DFT results

mBJ run on rock salt ZnO (space group Fm-3m, No. 225), ε = -1.5% along [111], all other strain components zero (remark: doubtful) finished: mh* (harmonic average over directions) = 0.935 m_e [expt.: unstrained ZnO (wurtzite, P63mc): hole mass = 0.59 m_e]
r2SCAN+SOC run on Y2RePt3Si4 (space group P-4m2, No. 115), (001) biaxial strain, ε = +1.5% finished: density of states within about 0.2 eV of the Fermi energy = 0.347 states/eV per atom, E_strain = 6.024 meV per atom, ⟨σ∥⟩ (tension positive) = 3.782 GPa
r2SCAN run on MoZn (space group I4/mmm, No. 139), (100) biaxial strain, ε = -1% finished: volume per atom = 14.7 A^3/atom
PET-MAD-S 1.6 (machine-learned potential) run on CdHg3Zn3Se7 (space group R3m, No. 160) finished: Voigt–Reuss–Hill shear modulus = 18.47 GPa, Hill Young's modulus EH = 49.51 GPa, second-order elastic constant C11 = 77.42 GPa, second-order elastic constant C12 = 36.88 GPa, second-order elastic constant C13 = 35.28 GPa, second-order elastic constant C33 = 97.09 GPa
PET-OMat-S (machine-learned potential) run on Co6PdPt3Ni4 (space group P1) finished: enthalpy of formation = -0.05 eV atom⁻¹
LDA run on MgCd3SeTe3 (space group P3m1, No. 156), -3.6% (0001) biaxial strain, out-of-plane dimension fixed finished: E_strain = 32.50 meV per atom, ⟨σ∥⟩ (tension positive) = -4.429 GPa
PBEsol run on Ca4SnSiO8 (space group Cmmm) (remark: without LO-TO splitting) finished: highest optical phonon frequency at Γ = 870 cm-1
rVV10 run on Na2HCl (space group P4/mmm, No. 123) finished: second-order elastic constant C13 = 10.59 GPa, second-order elastic constant C33 = 56.27 GPa, second-order elastic constant C44 = 13.21 GPa, Poisson's ratio (Voigt–Reuss–Hill average) = 0.236, longitudinal acoustic velocity (polycrystalline average) = 5.263 km/s, transverse acoustic velocity vT in polycrystalline form = 3.096 km/s
PBEsol run on Sn4SiGe3 (space group Pmm2) finished: enthalpy of formation = 0.09 eV atom⁻¹
WC run on Ti4Mo (space group I4/m), +1.5% uniaxial strain along [100] finished: density of states within about 0.2 eV of the Fermi energy = 1.547 states/eV per atom
r2SCAN+D3(BJ) run on C14H12F4At2N2 (space group P21/c, No. 14) finished: volume per atom = 12.0 A^3/atom
r2SCAN run on CoNiAgCu (space group Pmm2, No. 25) finished: net magnetization = 0.61 Bohr magnetons per atom
r2SCAN run on CdSbP (space group C2, No. 5) finished: volume per atom = 26.9 A^3/atom
r2SCAN run on GaNbO4 (space group P1, No. 1), ordering with P1 symmetry, 65% of pairs unlike finished: density ρ = 4.946 g/cm³, ⟨dNN⟩ = 1.842 angstrom, lattice parameter along the a axis = 6.592 angstrom, b lattice parameter = 7.230 angstrom, unit cell dimension c = 7.834 angstrom
PBEsol run on WRu6 (space group Immm, No. 71) finished: density of states within about 0.2 eV of the Fermi energy = 0.974 states/eV per atom
vdW-DF-cx run on RhCo (space group C2/m, No. 12) (remark: doubtful: it includes the strain energy of another functional's geometry) finished: enthalpy of formation = 0.08 eV atom⁻¹